First-principles data

| formula | space group | case | theory | remark | result |
|---|---|---|---|---|---|
| α-quartz SiO2 | P3221 | P on Si's site next to interstitial H, net spin 1 μB at charge +1 and 0 μB at charge 0, in a metastable form at charge +1 | DD-r2SCAN | one charge is never the lowest (negative U) | mass-weighted displacement ΔQ between the charge states (+1/0) 4.46 amu^½ Å; largest displacement of an atom between the charge states (+1/0) 0.77 Å |
| gas-phase oxidative addition Ru(cymene) + PH3 → RuH(cymene)(PH2) | - | cymene: p-cymene | ωB97X-D3(BJ) | - | P-H distance (broken bond, in the product) 2.35 Å; P-H Mayer bond order (broken bond, in the product) 0.12; Ru-P distance (new bond in the product) 2.14 Å; Ru-P Mayer bond order (new bond in the product) 1.46; Ru-H distance (new bond in the product) 1.61 Å; Ru-H Mayer bond order (new bond in the product) 0.82 |
| the reaction Ru(cymene)(chd)* → Ru(cyclo[CH2CHCHCHCHCH])(cymene)* + H* on Ru(0001) precovered with 7.5 O per nm² | - | 1.59 nm² cell, chd: 1,3-cyclohexadiene, cymene: p-cymene | optB88-vdW//rev-vdW-DF2 | the same calculation in rev-vdW-DF2 missed its lab check on clean surfaces' barriers; it binds differently on the clean surface | energy of the transition state less that on the clean surface, both relative to the gas 0.16 eV |
| hydroxylated wz-ZnO(0001) (5.6 μ-OH nm⁻²) | - | surface Zn atom (bonded to 3 O, and to O of the adsorbate; 1.4 Å below the adsorbate-free surface's top heavy atom; one of 2 alike) beside the adsorbed product of the step OH* + HCOOH → O2CH* + H2O, surface coverage 0.92 nm⁻² | r2SCAN ΔSCF on r2SCAN+rVV10 geometries | the slab has an unscreened polarization field; the slab's own field lowers the top's lines by roughly 0.2 eV against the substrate's; its calibration, in a metal, may not carry over; the product may have lower forms | core-level Zn 2p3/2 binding energy (from the vacuum level of the adsorbate-free surface, calibrated to one measured line) 1024.26 eV |
| the reaction CH3CH(CH3)OH* → CH3CH(CH2)OH* + H* on Mo(110) precovered with 4.5 N(CH3)2 per nm² | - | 1.12 nm² cell | rev-vdW-DF2 | this method missed its lab check on clean surfaces' barriers; the layer rearranges into a higher form than its reference, and a lower one may exist; it binds differently on the clean surface | energy of the transition state less that on the clean surface, both relative to the gas 1.01 eV |
| pristine (10-10) face of GaN | - | ordered monolayer of the carboxylic acid C7H5F9O2 (R-COOH → RCOO* + H*, R = 1H,1H,2H,2H-perfluorohexyl, H* on a surface anion), 2.03 molecules/nm², 1 per cell | r2SCAN+rVV10 on rev-vdW-DF2 geometries | this kind of calculation missed its lab check; such changes were mostly too negative | change in work function on coating (the step in the vacuum level, with no band bending) -0.06 eV |
| 4H-silicon carbide | P63mc | beryllium-beryllium pair (Be_Si–Be_Si), 4H polytype, charge -1, spin 1/2, on the hexagonal site of Si and the hexagonal site of Si, about C1 symmetry, nucleus: Si with 4 C at 1.87 to 1.89 Å, 1.87 Å from the atom with the most spin | DD-PBE0 on HSE06 geometries | - | net spin on the atom (in its Voronoi cell) 0.005 electrons |
| cubic Y2O3 | Ia-3 | Al on Y's site next to Zr on Y's site, charge -1, on the Y site with 6 O at 2.25 to 2.33 Å | r²SCAN | such values missed their lab check, which had only other elements | initial-state Y 3d binding-energy shift from the perfect crystal (one atom 4.7 Å from the defect's centre) -0.39 eV |
| PH3 on β-Si3N4(0001) with 6.0 H atoms bonded to surface Si and 6.0 NH groups per nm² | - | adsorbed without dissociation, 0.67/nm² | RPBE-D3//r2SCAN+rVV10 | not checked against measurements | adsorption energy (negative if bound) -0.28 eV |
| aqueous-phase attack of the OH⁻ ion that cleaves the Si–N bond of Si(NH2)3-NH2 (a cluster representing silicon nitride) | - | no extra explicit H2O, [etchant] = 1 M, associative mechanism | LC-ωPBE-D3(BJ)/SMD//B3LYP-D4 | this method missed its lab check; with so few waters the barrier may be far off; ωB97M-V's Si-N barriers are far below those from measured etch rates | Gibbs energy barrier at 25 °C (largest rise from the reactants or any minimum reached first) 90.3 kJ/mol; log10 of the Eyring rate per bond in s⁻¹ (25 °C, 1 mol/L of etchant) -3.0 |
| gaseous Sc(SMe)3 | - | name: tris(methanethiolato)scandium | ωB97X-D3(BJ) | - | Hirshfeld charge on the Sc atom 0.48 e; least positive Hirshfeld charge on one methanethiolato ligand -0.21 e; most positive Hirshfeld charge on one methanethiolato ligand -0.12 e |
| amorphous HfO2 on an amorphous InGaZn4O7 substrate | - | O atom (bonded to 1 H at 0.98 Å, 1 Zn at 1.95 Å and 1 Hf at 2.15 Å; bonded to the added H; 0.2 Å into the amorphous HfO2 from the interface) at an O vacancy with added H (charge +3; 1.0 Å into the amorphous HfO2 from the interface) in a stack | HSE06 ΔSCF | atoms' shifts narrowly missed their lab check; one small model of the interface; includes a wider rearrangement of the stack; atoms move off their sites; the passivant doesn't stay bonded at the defect | core-level O 1s binding-energy shift (relative to the same atom without the defect) 2.37 eV |
| Si–O bond cleavage in water of the SiON model cluster Si(NH2)3–OSiH3 by HF2⁻ accompanied by NH4⁺ | - | associative mechanism, 3 additional explicit waters, preformed etchant complex at 1 mol/L | ωB97M-V/SMD//B3LYP-D4 | this method missed its lab check | Gibbs energy of the third intermediate relative to the separated reactants (adduct, 25 °C) -38.9 kJ/mol; Gibbs energy of the fourth transition state relative to the separated reactants (Si-O breaks and H transfer, 25 °C) 12.0 kJ/mol; Gibbs energy of the product complex relative to the separated reactants (25 °C) -31.0 kJ/mol |
| Ru substituting for Cu at the Σ5 (210)[001] symmetric tilt grain boundary in fcc Cu | - | one Ru atom per 0.14 nm² of boundary, pulled along its normal at 0 K with the lateral lattice held, 30-site bicrystal 3.6 Å across at its narrowest with boundaries 12 Å apart, strain counted from the clean bicrystal's length, tension positive | r²SCAN | - | normal stress (at 18% strain) 19.9 GPa; normal stress (at 21% strain) 21.1 GPa; normal stress (at 24% strain) 21.9 GPa; normal stress (at 27% strain) 22.2 GPa; normal stress (at 28.5% strain) 22.3 GPa; normal stress (at 29.25% strain) 22.2 GPa |
| reaction Si2Cl6* → SiCl2SiCl3* + Cl* on Ni-terminated δ-Ni2Si(100) (axes b < a < c) precovered with 1.9 CH2CHCH2 per nm² | - | periodic surface cell of 1.05 square nanometres | harmonic transition-state theory on RPBE//rev-vdW-DF2 | any barrier to entering the layer is left out; the saddle is mainly another motion than the bond's breaking; may be too fast, as any rise to the separated fragments isn't counted | log10 of the reaction probability per collision from the gas (300 °C, if the layer doesn't block it) -17.9 |
| bixbyite In2O3 | Ia-3 | Ba on In's site, S6-symmetric In site, charge -1, no free-carrier scattering, 1e20 defects/cm³ | HSE06 (partly with r2SCAN force constants) + T-matrix and Boltzmann transport | the same calculation in r2SCAN missed its lab check on dopants that give free carriers; the defect's scattering is probably a little low; rough, as an atom is too loosely held to be harmonic | mean phonon-defect scattering rate from the force-constant change alone (0.5 THz) 0.036 ns⁻¹; mean phonon-defect scattering rate from the force-constant change alone (1 THz) 77 ns⁻¹; mean phonon-defect scattering rate from the force-constant change alone (1.5 THz) 5.9 ns⁻¹; mean phonon-defect scattering rate from the force-constant change alone (2 THz) 15 ns⁻¹; mean phonon-defect scattering rate from the force-constant change alone (3 THz) 64 ns⁻¹; mean phonon-defect scattering rate from the force-constant change alone (4 THz) 59 ns⁻¹ |
| SF4 adsorbed on the clean m-ZrO2(-111) surface | - | coverage 0.75 per nm², reacted: split into SF3 (on O and Zr) and F (on Zr), 1 S-F bond opened | RPBE-D3//r2SCAN+rVV10 | not checked against measurements; other products may be lower | reactive adsorption energy from the gas (negative if exothermic) -2.26 eV |
| α-alumina | - | interstitial nickel (Ni_i), zero net charge | GGA-PBEsol | - | distance from Ni to Al (the 3rd nearest Al) 2.27 Å; stretching force constant between Ni and Al (the 3rd nearest Al) 5.6 eV/Å² |
| otherwise clean Si0.5Ge0.5(001)-2×1, strained to the lattice of Si (−2.0%) | - | reaction OH* → O* + H* (decomposition of an adsorbed fragment; the group's H moves to a surface Si atom that is two bonds from its site, and its O atom bonds to a surface Ge atom that is bonded to its site) at the two atoms of one dimer (Si-OH and Si-H), 2.36 nm² cell | RPBE//r2SCAN+rVV10 | not checked against measurements; one random arrangement of the alloy | reaction energy 0.41 eV; reaction energy (to the product, at the best site found) -0.43 eV |
| bilayer of GaSe-type Ga2SeTe (Se-Ga-Ga-Te from the bottom) on ZrSe2 sliding from AbC AccA to AbC BaaB stacking | - | registry given bottom first, anions in caps, strained to a shared lattice constant a | optB86b-vdW | not checked against measurements; rough, as the gap is nearly or fully closed; sensitive to the choice of valence shells | interlayer binding energy (in AbC AccA stacking) 20.15 meV/Å²; sliding barrier (out of AbC AccA stacking) 22.05 meV per unit cell; sliding barrier per area (out of AbC AccA stacking) 1.719 meV/Å²; sliding barrier (out of AbC BaaB stacking) 8.85 meV per unit cell; peak interlayer shear stress (out of AbC AccA stacking) 343 MPa |
| gas-phase ligand exchange MoH2(EtCp)2 + Al(CH3)3 → MoH(EtCp)2(CH3) + AlH(CH3)2 | - | - | transition-state theory with Eckart tunneling on PW6B95-D3(BJ)//ωB97X-D3(BJ) | not checked against measurements | log10 of the rate constant in cm³ molecule⁻¹ s⁻¹ (100 °C, high-pressure limit) -34.2; log10 of the rate constant in cm³ molecule⁻¹ s⁻¹ (200 °C, high-pressure limit) -30.4; log10 of the rate constant in cm³ molecule⁻¹ s⁻¹ (300 °C, high-pressure limit) -27.8; log10 of the rate constant in cm³ molecule⁻¹ s⁻¹ (400 °C, high-pressure limit) -25.9 |
| amorphous In-Zn oxide (In:Zn = 1:1) | - | O atom (bonded to 1 In and 2 Zn; 2.96 Å from the defect) at interstitial H (charge +1; as a hydroxyl; nearest metals Zn at 2.5 Å, Zn at 2.6 Å, Zn at 2.6 Å, In at 2.6 Å and In at 2.8 Å) | HSE06 on r2SCAN geometries | such values missed their lab check; a learned potential made the glass | quadrupole coupling C_Q of ¹⁷O 4.49 MHz |
| β-ZrF4(-111) | - | reaction Zr(C2H5)3* + F* + C2H6(g) → Zr(C2H5)4* + HF(g) at a top Zr atom (originally bonded to 6 F), 1.80 nm² cell | rev-vdW-DF2//r2SCAN+rVV10 | not checked against measurements | reaction energy of the ligand's uptake 2.70 eV |
| gaseous Hf(OMe)4(NMe3) | - | name: tetramethoxo(trimethylamine)hafnium | G0W0@ωB97X-D3(BJ)//ωB97X-D3(BJ) | not checked against measurements | binding energy of occupied level 13 (counted from the highest, with levels of like energy grouped) 15.2 eV; binding energy of occupied level 14 (counted from the highest, with levels of like energy grouped) 15.2 eV; binding energy of occupied level 15 (counted from the highest, with levels of like energy grouped) 16.3 eV; binding energy of occupied level 16 (counted from the highest, with levels of like energy grouped) 16.8 eV; binding energy of occupied level 17 (counted from the highest, with levels of like energy grouped) 20.1 eV; binding energy of occupied level 18 (counted from the highest, with levels of like energy grouped) 21.4 eV |
| cleavage of the Si–Si bond in the Si cluster model Si(OH)3-SiH2F by aqueous OH⁻ | - | microsolvated by 3 extra waters, 1 mol/L etchant, associative route | PBE0-D3(BJ)/SMD//B3LYP-D4 | this method missed its lab check; the change with temperature is unreliable | log10 of the Eyring rate per bond in s⁻¹ (80 °C, 1 mol/L of etchant) 4.7 |
| cobalt (Co) | Fm-3m | pair of carbon and nitrogen interstitials, supercell size: 108 sites | PBEsol on rescaled r2SCAN geometries | not checked against measurements | binding energy (of the most stable configuration found, positive if they attract) -0.036 eV |
| surface reaction C2H6_ads → C2H5_ads + H_ads on RuAl(110), Al/Ru termination | - | - | rev-vdW-DF2 | not checked against measurements | reaction energy (each species adsorbed separately) -0.21 eV |
| BaZrO3 perovskite (1 Mg_Zr + 1 O vacancy per 8 f.u.) | - | minimum-energy configuration among those sampled, fully optimized, P4mm symmetry, a ≤ b ≤ c in pseudocubic notation | r2SCAN+rVV10 | not checked against measurements; its symmetry isn't settled | lattice constant a 4.175 Å; lattice constant b 4.175 Å; lattice constant c 4.194 Å; volume per formula unit 73.11 Å³; mean bond angle at the anions that join octahedra 175.4 degrees |
| breaking of the Si-O bond in a cluster model of SiO2, Si(OSiH3)(OH)2-OSiH3, by H3PO4 with H3O⁺ participation in the aqueous phase | - | associative mechanism, 3 additional explicit waters, preformed etchant complex at 1 mol/L | LC-ωPBE-D3(BJ)/SMD//B3LYP-D4 | this method missed its lab check | Gibbs energy of the reactant complex relative to the separated reactants (25 °C) 28.0 kJ/mol; Gibbs energy of the first transition state relative to the separated reactants (Si-O forms, 25 °C) 71.9 kJ/mol; Gibbs energy of the first intermediate relative to the separated reactants (adduct, 25 °C) 59.4 kJ/mol; Gibbs energy of the second transition state relative to the separated reactants (H transfer, 25 °C) 67.0 kJ/mol; Gibbs energy of the second intermediate relative to the separated reactants (adduct, 25 °C) 68.4 kJ/mol; Gibbs energy of the product complex relative to the separated reactants (25 °C) 42.3 kJ/mol |
| the first transition state in the aqueous cleavage of the Si-N bond of SiF3-NHSiH3 (a cluster model of silicon nitride) by HF | - | 4 further explicit waters, etchant at 1 mol/L, associative path; at this point: Si-F forms and H transfer | B3LYP-D4/C-PCM | - | Si-N distance (bond to the leaving group) 1.673 Å; magnitude of the imaginary frequency 108 cm-1; Si-F distance (forming bond) 2.458 Å; angle between the forming bond and the bond to the leaving group 80 degrees |
| clean InN(0001)-2×2 with In adatoms | - | reaction C3H8(g) → CH(CH3)2* + H* (dissociative adsorption; CH(CH3)2 goes to the In adatom and H to the In rest atom) at an adatom and the nearest rest atom (bare In and bare In), 1.30 nm² cell | rev-vdW-DF2//r2SCAN+rVV10 | not checked against measurements; its electronic state is in doubt; the path was followed in a higher electronic state; the surface has already gained unpaired spins | adsorption energy before reaction (negative if bound) -0.33 eV |
| monolayer of MoS2, then modified (added F: 2.9 per nm²) | - | recoil ejection of F from the surface, kick along the outward normal to the F atom, which has 1 F-Mo bond to the surface and is outermost, 1.40 nm² cell at 0 K | RPBE on r2SCAN geometries | not checked against measurements | frozen-atom removal energy (to take neutral F far away with every atom frozen) 4.75 eV |